PET-MAD, on structures that it relaxed and DFT didn't gives the TiNb$_{2}$C$_{2}$(0001) surface in R$\bar{3}$m, #166 (remark: on (0001), next to Nb) a co-adsorption energy of neighbouring H$_{2}$O fragments from a machine-learning interatomic potential at its own optimised geometries of -2.75 eV.